Tl2PbZrS4 (space group C2/c), (100) surface
functional: DFT (r2SCAN)
surface energy γ: 0.18 J m-2

ludwigite-type AlBNi2O5, (101) surface
functional: r²SCAN+U
surface energy γ: 1.49 J m-2

BaZnGeSe4 (space group Ama2), (100) surface
functional: DFT (r2SCAN)
surface energy γ: 0.43 J m-2

Bi2RhZr6 (space group P-62m, #189), (21-30) surface
functional: DFT (r2SCAN)
surface energy γ: 1.45 J m-2

NiSi2Sm3 (space group Pnma, #62), (001) surface, without spin polarization
functional: DFT (PBEsol)
surface energy γ: 1.20 J m-2

BaGa4Sr2 (space group Immm, #71), (017) surface
functional: DFT (r2SCAN)
surface energy γ: 0.58 J m-2

Y4PdZn (space group F-43m), (331) surface
functional: DFT (r2SCAN)
surface energy γ: 1.17 J m-2

Sr4SeS3 (space group Pm-3m), (310) surface
functional: DFT (r2SCAN)
surface energy γ: 0.63 J m-2